Within ωB97M-V/SMD//B3LYP-D4, the first TS of the aqueous Zn(OH)(H2O)2-SH + H3PO4 reaction (Zn-S bond breaking, cluster model of ZnS) (3 further explicit waters, etchant at 1 mol/L, a path on which the metal first binds the new group; at this point: Zn-O forms) is found to have a WBI(Zn–S_leaving) of 0.38, an IAO charge on the central Zn atom of 1.47 e, a net atomic charge of the leaving S from IAO population analysis of -0.77 e and a WBI(Zn–O, forming) of 0.04.